Calculated properties

MnFeNS in Pna21 | r2SCAN meta-GGA | energy of formation: -0.57 eV/atom
TiRuSi in Pnma | r2SCAN meta-GGA | energy of formation: -0.87 eV/atom